PBEsol+DMFT predicts that Ni5Au2Sb (I4/mmm) (on the lattice of Ni5Mn2Sb) has a largest lasting moment of a d shell in the paramagnet of 0.128 μB, a largest instantaneous moment of a d shell of 0.967 μB and a mass enhancement of the quasiparticles of 1.493.

HSE06 hybrid DFT predicts that CdHgMg$_{2}$Se$_{4}$ (No. 121) has a calculated smallest direct gap of 1.955 eV and a hole mass (harmonic mean over directions) of 0.363 m_e.

optB88-vdW predicts that C$_{8}$H$_{28}$F$_{6}$N$_{2}$O$_{4}$V$_{2}$ (No. 2) (under 2 GPa pressure) (remark: doubtful: it relaxed to a cell whose proportions differ from the given one's by over 8%) has a volume of 7.7 Å³ per atom.

r2SCAN meta-GGA predicts that LiSbSr (No. 194) has an elastic Debye temperature of 285.0 K.

r2SCAN meta-GGA predicts that PtNiPb2O6 (R3) has a lattice constant a of 5.578 Å, a lattice constant c of 13.91 Å, a density of 10.16 g/cm³ and a mean distance to the nearest neighbour of 2.083 Å.

PET-OMat-S (machine-learned potential) predicts that Ag$_{4}$MgPd$_{4}$ (No. 139) has a formation energy of -0.21 eV per atom.

HSE06 hybrid DFT predicts that tetragonal RhTi (uniaxial [001] strain of +1.5%) (remark: doubtful: the average over energy may be far from the value at the Fermi level itself, and can even change the other way) has a density of states within about 0.2 eV of the Fermi level of 0.731 states/eV per atom.

DFT (PBEsol) gives AlAs$_{2}$In$_{2}$P (No. 6) (uniaxial [001] strain of +1%) an electron effective mass of 0.04 electron masses.